Simulation summary

Ga4SiO8 [C2/m, No. 12]
functional: DFT-r2SCAN
energy above hull: 65 meV/atom
cohesive energy: 5.22 eV/atom
density: 5.32 g/cm³

YCl3 [C2/m, No. 12], at a temperature of 300 K
functional: r2SCAN+rVV10
median free path (heat carriers): 9.1 nm
median speed (heat carriers): 1.6 km/s
median lifetime (heat carriers): 5.4 ps

Y2TeS2 [Immm], electrons
functional: r2SCAN + SOC
Seebeck coefficient at 600 K (doping 1e+18 per cm³): -640 μV/K
Seebeck coefficient at 600 K (doping 1e+19 per cm³): -443 μV/K
Seebeck coefficient at 600 K (doping 1e+20 per cm³): -255 μV/K
Seebeck coefficient at 600 K (doping 1e+21 per cm³): -109 μV/K

Ba2P7Br [P21/m, No. 11], conduction electrons
functional: r2SCAN + SOC
Seebeck coefficient at 300 K (doping 1e+18 per cm³): -521 μV/K
Seebeck coefficient at 300 K (doping 1e+19 per cm³): -326 μV/K
Seebeck coefficient at 300 K (doping 1e+20 per cm³): -150 μV/K
Seebeck coefficient at 300 K (doping 1e+21 per cm³): -56 μV/K

α-GeSe [Pnma, No. 62]
functional: r2SCAN+rVV10
highest phonon frequency: 237 cm-1
mean phonon frequency: 134 cm-1
Debye temperature of the mean phonon frequency: 257 K
widest phonon gap: 39 cm-1
zero point energy: 25.0 meV/atom
isochoric specific heat at 298 K: 0.316 J/(g K)

RhSnTe [P21/c], electrons
functional: r2SCAN + SOC
remark: The undoped crystal's own electrons and holes change the coefficient by 10 μV/K or more up to 10¹⁸ per cm³ at 300 K, up to 10¹⁹ at 600 K and up to 10²⁰ at 900 K, and the second set's often at heavier doping and lower temperature too. Those values, of which some even have their sign reversed, hang on the gap, and on giving electrons and holes the same relaxation time. r2SCAN usually makes a gap too narrow. HSE06 gives these bands a gap of 0.49 eV
Seebeck coefficient at 300 K (doping 1e+18 per cm³): -398 μV/K
Seebeck coefficient at 300 K (doping 1e+19 per cm³): -239 μV/K
Seebeck coefficient at 300 K (doping 1e+20 per cm³): -123 μV/K
Seebeck coefficient at 300 K (doping 1e+21 per cm³): -61 μV/K

Ni4LaSi [Cmmm, No. 65]
functional: DFT-r2SCAN
resistivity at 300 K (a): 36 μΩ cm
resistivity at 300 K (b): 21 μΩ cm
resistivity at 300 K (c): 27 μΩ cm

Cr2ScAgO8 [I-4m2, No. 119]
functional: HSE06 + SOC
undoped Seebeck coefficient with scattering by density of states (900 K): -865 μV/K

WSrO4 [P4/nbm, No. 125], conduction electrons
functional: HSE06 + SOC
Seebeck coefficient at 600 K (doping 1e+18 per cm³): -631 μV/K
Seebeck coefficient at 600 K (doping 1e+19 per cm³): -434 μV/K
Seebeck coefficient at 600 K (doping 1e+20 per cm³): -242 μV/K
Seebeck coefficient at 600 K (doping 1e+21 per cm³): -92 μV/K

Cu2Ba2TeSF2 [P4mm, No. 99], conduction electrons
functional: r2SCAN + SOC
Seebeck coefficient at 300 K (doping 1e+18 per cm³): -408 μV/K
Seebeck coefficient at 300 K (doping 1e+19 per cm³): -218 μV/K
Seebeck coefficient at 300 K (doping 1e+20 per cm³): -71 μV/K
Seebeck coefficient at 300 K (doping 1e+21 per cm³): -42 μV/K

chalcopyrite InGaP2 [I-42d]
functional: DFT-r2SCAN
band gap's slope at 300 K (by thermal expansion): -0.08 meV/K
band gap's zero point shift (by thermal expansion): -31 meV
band gap's shift at 300 K (by thermal expansion): -39 meV

Al8ZrC7 [R-3m, No. 166]
functional: DFT-r2SCAN
vibrational free energy (50 K): 85 meV/atom
vibrational free energy (100 K): 84 meV/atom
vibrational free energy (200 K): 80 meV/atom
vibrational free energy (298 K): 69 meV/atom
vibrational free energy (600 K): 4 meV/atom
vibrational free energy (1000 K): -135 meV/atom